Calculated properties

formula & space group & method & result \\
\hline
NaTl$_{2}$GaF$_{6}$ & P-3m1 & HSE06 & calculated band gap 6.10 eV \\
MnFeZn$_{4}$ & P4/mmm & MN15-L & net magnetic moment μ 1.12 μB per atom \\